DFT (r2SCAN) run on CN2Sn (R-3m) finished: effective mass of electrons = 0.45 m₀
revPBE run on ilmenite-type MgSnO3 (R-3) finished: effective mass of electrons = 0.31 m₀